DFT results

crystal; system; functional; result
an intermediate of the gas-phase ligand exchange MoO2Br2 + BH3 → MoH(O)2Br + BH2Br; singlet, whose only reacting bonds are the old Mo-Br and the new Mo-H, off the path; ωB97X-D3(BJ); "B-Br internuclear distance for the bond formed in going from reactants to products 4.43 angstrom; B-Br MBO (bond formed on reaction) 0.00"
the gas-phase insertion BBr3 + SiCl2 → BBr2SiBrCl2; -; ωB97X-D3(BJ); "first reactant's reacting B–Br bond length 1.89 angstrom; Mayer bond order in reactant 1 of the B–Br bond involved in the reaction 1.38; Hirshfeld charge of B in the first reactant 0.09 e"